1. Ni6NbMo2SbO17 (space group R3): r2SCAN+U+rVV10 (remark: the magnetic order is undecided) net magnetization 0.15 μB/atom
2. Ba3Cd4O7 (space group C2/m): r²SCAN shear elastic modulus 41 GPa, Young's modulus 109 GPa